DFT results

MgCdS2 (P-4m2) by r2SCAN meta-GGA → volume 24.0 Å³/atom